Simulation summary

We ran HSE06 on r2SCAN geometries on 3C-SiC (F-43m) with S on 3.12% of the C sites (1.5×10²¹ cm⁻³) (periodic array of neutral dopants, at the undoped r2SCAN lattice, no spin-orbit coupling) (remark: not checked against measurements; the Fermi level is uncertain) and found that its Fermi level position above the CBM is 0.827 eV. We ran HSE06 ΔSCF on an O atom (bonded to 2 Si at 1.61 to 1.67 Å with an angle of 168°; 4.8 Å from the defect's centre; 0.5 Å into the amorphous Si4O5N2 from the interface) at an O vacancy with added H (charge -1; 2.1 Å into the amorphous Si4O5N2 from the interface) in a stack of Si4O5N2 film on the Si(001) substrate (remark: atoms' shifts narrowly missed their lab check; one small model of the interface) and found that its defect-induced shift in the O 1s binding energy of the same atom is -0.49 eV. When a P–P defect pair (P_{In}–P_{In}) in cubic indium phosphide [F-43m, No. 216] (q = +2) is calculated with DFT-r2SCAN (remark: such values missed their lab check, which had only other elements; one k-point can split like atoms by about 0.3 eV), the In 3d initial-state CLS (binding-energy scale, perfect-crystal reference) of one atom at a distance of 3.4 Å from the defect centre is 0.92 eV, the P 2p initial-state CLS (binding-energy scale, perfect-crystal reference) of one atom at a distance of 4.3 Å from the defect centre is 1.09 eV, the P 2p initial-state CLS (binding-energy scale, perfect-crystal reference) of one atom at a distance of 4.4 Å from the defect centre is 0.95 eV, the In 3d initial-state CLS (binding-energy scale, perfect-crystal reference) of one atom at a distance of 4.6 Å from the defect centre is 0.54 eV, the mean initial-state In 3d binding energy shift of 2 atoms at 5.4 Å from the defect centre, relative to the pristine crystal is 0.49 eV and the mean initial-state In 3d binding energy shift of 2 atoms at 5.5 Å from the defect centre, relative to the pristine crystal is 0.52 eV. When the reaction of RhCl(CO)2 with CH3CH2OH to form Rh(CH3CH2O)(CO)2 and HCl in the gas phase is calculated with r2SCAN-D4//ωB97X-D3(BJ) (remark: the same calculation in ωB97M-V missed its lab check on activation energies; the saddle lies below the separated products), the activation enthalpy at 298 K relative to the separated reactants on the singlet surface is 13.5 kJ/mol. We ran HSE06 ΔSCF on an O atom (bonded to 3 Al at 1.75 to 1.89 Å; 4.4 Å from the defect's centre; 1.0 Å into the amorphous Al2O3 from the interface) at an O vacancy (charge +2; 1.0 Å into the amorphous Al2O3 from the interface) in a stack of amorphous Al2O3 on (-201) β-Ga2O3 (remark: atoms' shifts narrowly missed their lab check; one small model of the interface; the glass has partly ordered; includes this model's interface dipole) and found that its O 1s core-level binding-energy shift vs. the mean line in undefected β-Ga2O3 is 1.26 eV. When an O atom (bonded to 1 In and 2 Ga; 3.48 Å from the defect) at an O vacancy holding one H (charge -1; as H on metal; the missing O was bonded to 2 In and 1 Ga; nearest metals Ga at 1.6 Å, In at 1.9 Å, In at 2.4 Å, In at 3.1 Å and Ga at 3.1 Å) in indium gallium oxide (amorphous, 2 In per 1 Ga) is calculated with DFT-r2SCAN (remark: not checked against measurements; a learned potential made the glass; metals trap two of the electrons, and in HSE06 such forms are almost never as stable as charge +1; without the cell's charged background, about 0.2 eV higher per unit of positive charge; with the core hole its sign may differ), the initial-state O 1s core-level binding energy shift relative to the O average in the defect-free film is 0.39 eV and the defect-induced initial-state shift in the O 1s binding energy of the same atom is -0.26 eV. We ran PBEsol at r2SCAN's lattice on N on P's site next to interstitial H in zinc-blende GaP [F-43m] (charge 0, C3v symmetry, local vibrational mode: the 3rd highest of 4, 2-fold degenerate) and found that its harmonic frequency calculated in the 64-atom host supercell with one k-point is 463 cm^-1. We ran r2SCAN+rVV10//rev-vdW-DF2 on NH* → H* + N* on NH-precovered Rh(211) (9.4 NH/nm²) (supercell area of 1.07 nm²) (remark: not checked against measurements; the layer rearranges into a higher form than its reference, and a lower one may exist; the slab's lower magnetic state isn't used) and found that its reaction energy E_rxn, non-interacting separate adsorbates is 0.09 eV. We ran collision-limit rate theory on ωB97M-V//ωB97X-D3(BJ) on the gas-phase protolysis Ti(NH2)3I + NH3 → Ti(NH2)4 + HI (remark: this method missed its lab check on rates; no saddle was found, and the real rate may be far lower) and found that its log10 of an upper limit on the reaction probability per collision at 100 °C in the high-pressure limit is -12.3, its log10 of an upper limit on the reaction probability per collision at 200 °C in the high-pressure limit is -9.7, its log10 of an upper limit on the reaction probability per collision at 300 °C in the high-pressure limit is -7.9 and its log10 of an upper limit on the reaction probability per collision at 400 °C in the high-pressure limit is -6.7. We ran TASK on O-site C near the a-HfO2/a-InGaZn4O7 interface (0.2 angstroms inside the HfO2 (amorphous) from interface 1) (remark: one site in one model; one charge is only metastable; includes a wider rearrangement of the stack; the same calculation in HSE06 missed its lab check) and found that its trap energy E_T − E_V for the +4/+3 transition, with respect to the a-InGaZn4O7 valence band is 3.02 eV, its trap energy E_T − E_V for the +2/+1 transition, with respect to the a-InGaZn4O7 valence band is 2.27 eV, its trap energy E_T − E_V for the 0/-1 transition, with respect to the a-InGaZn4O7 valence band is 3.14 eV and its trap energy E_T − E_V for the 0/-2 transition, with respect to the a-InGaZn4O7 valence band is 2.35 eV. We ran DFT-r2SCAN on an O atom (bonded to 2 Ga and 1 Zn; 2.92 Å from the defect) at an O vacancy holding one H (charge -1; as H on metal; the missing O was bonded to 2 Ga and 1 Zn; nearest metals Ga at 1.4 Å, Zn at 1.8 Å, Ga at 2.2 Å, Ga at 3.1 Å and Ga at 3.2 Å) in gallium zinc oxide (amorphous, 2 Ga per 1 Zn) (remark: such values missed their lab check; a learned potential made the glass; metals trap two of the electrons) and found that its C_Q (e²qQ/h) of ¹⁷O is 5.35 MHz and its electric-field-gradient (EFG) asymmetry η is 0.68. When an In atom (with a share of the trapped electrons; neighbours O at 2.17, 2.24, 2.26, 2.27 and 2.31 Å; nearest metal In at 3.09 Å; 1.74 Å from the defect) at an O vacancy (charge 0; the missing O was bonded to 2 In and 1 Ga; nearest metals In at 1.7 Å, In at 1.9 Å, Ga at 2.6 Å, Ga at 3.1 Å and Ga at 3.4 Å) in In-Ga-Zn oxide (amorphous, 3:2:1 metal atomic ratio) is calculated with LAK on r2SCAN geometries (remark: such values missed their lab check, which had only other elements; a learned potential made the glass), the ¹¹⁵In C_Q is 191 MHz and the electric-field-gradient (EFG) asymmetry η is 0.31. When the reaction In* + 3 F* + Hacnac(g) → In vacancy + InF2(acnac)(g) + HF(g) (acnac = 4-iminopent-2-en-2-olate) at a top In atom (originally bonded to 6 F) on (01-12) InF3 surface (1.17 nm² supercell) is calculated with rev-vdW-DF2//r2SCAN+rVV10 (remark: r2SCAN+rVV10 missed its lab check on which materials etch), the net reaction energy per atom removed is 3.48 eV. When gaseous Ru(PMe3) (name: (trimethylphosphine)ruthenium) is calculated with r2SCAN-D4//ωB97X-D3(BJ) (remark: not checked against measurements; this method's vertical and adiabatic electronic energies are in an impossible order, so at least one is poor), the EA_ad is 0.78 eV and the VDE (anion) is 0.53 eV. When the gas-phase dissociative ionization e⁻ + Ru(CO)4(py) → Ru(CO)3(py) + CO⁺ + 2 e⁻ (py: pyridine) is calculated with B2GP-PLYP-D3(BJ)//ωB97X-D3(BJ) (remark: not checked against measurements), the thermochemical threshold at 0 K is 15.19 eV. We ran rev-vdW-DF2 on the dissociation of adsorbed SiH2 into adsorbed SiH and H on Pt(111) (remark: this method missed its lab check; the saddle is mainly another motion than the bond's breaking) and found that its reaction barrier measured from the adsorbed reactant is 0.01 eV.